CSi3Ge4 in R3m was studied in DFT (r2SCAN), where its calculated density equals 4.211 g/cm³, its average nearest-neighbor distance equals 2.247 angstrom, its cell parameter a equals 3.774 angstrom, its unit-cell edge length c equals 37.10 angstrom and its mean bond length between the C site and its 4 nearest neighbours equals 2.194 angstrom.
AuAsS2 in P-1 was studied in DFT (r2SCAN), where its V/N equals 25.1 Å^3/atom.
Within DFT-PBEsol, TiNiGa in I4mm is found to have an electrical resistivity at 300 K of 49.2 uOhm cm.
BaRhAsO6 in P312 was studied in DFT (r2SCAN), where its formation energy per atom equals -1.62 eV per atom.